Computed values

Q: What does rev-vdW-DF2 give for the band of the bend of OH bonded to Si (mixed with the motion of the slab's own bonds; the lower in wavenumber of 2 such; one mode per cell) at the reacting site after the step O-HfBr3* + NH3 → O-HfBr2(NH2)* + HBr (earlier: HfBr4 binds at O-H and loses Br as HBr) on α-cristobalite SiO₂(101) slab bearing 4.9 single silanols (≡Si-OH) per square nanometer of surface (simulation cell of 1.6 nm²) (remark: such values missed their lab check in r2SCAN+rVV10; the product may have lower forms; less sure, as it couples to atoms that were held)?
A: The harm. freq. is 848 1/cm.

Task: estimate the GGA-PBEsol result for the band of the symmetric N-H stretch of weakly hydrogen-bonded NH2 bonded to Hf and Si (the higher in wavenumber of 2 such; one mode per cell) at the reacting site after the step N-HfCl2(NH2)* + NH3 → N-HfCl(NH2)2* + HCl (earlier: HfCl4 binds at N-H and loses Cl as HCl, then NH3 replaces the grafted group's Cl with NH2, releasing HCl) on β-Si3N4(0001) with 6.0 NH2 and 6.0 NH per nm² (1.5 nm² cell) (remark: such values missed their lab check in r2SCAN+rVV10; the product may have lower forms).
Answer: harm. freq. 3399 1/cm

Q: What does GGA-PBEsol give for the band of the C-H stretch of CH bonded to two C and Ru (the higher in wavenumber of 2 such; 5 modes per cell) at the reacting site after the step RuCp2 → Ru(C5H5)* + C5H5* on bare Ru(0001) (1.0 nm² cell) (remark: such values missed their lab check in r2SCAN+rVV10; the product may have lower forms)?
A: The harmonic vibrational frequency (intensity-weighted average) is 3167 1/cm.

Q: What does GGA-PBEsol give for the band of the symmetric Si-H stretch of SiH3 bonded to Si (one mode per cell) at the reacting site after the step Si2H6(g) → SiH3* + SiH3* (at two bonded surface atoms (bare Si and bare Ge)) on otherwise H-terminated Si(110) (simulation cell of 1.3 nm²) (remark: the product may have lower forms)?
A: The harm. freq. is 2117 1/cm.